Computed values

r2SCAN meta-GGA gives ThAl$_2$ (Fd$\bar{3}$m, no. 227) an absorption cross section per unit volume of a small sphere in water from 400 to 700 nm of 10 μm²/μm³ and an absorption cross section per unit volume of a small sphere in water from 700 to 1350 nm of 3.0 μm²/μm³. r2SCAN meta-GGA gives Mg$_3$Zn$_2$Ga$_9$ (Immm, no. 71) an absorption cross section per unit volume of a small sphere in water from 400 to 700 nm of 5.9 μm²/μm³ and an absorption cross section per unit volume of a small sphere in water from 700 to 1350 nm of 2.6 μm²/μm³.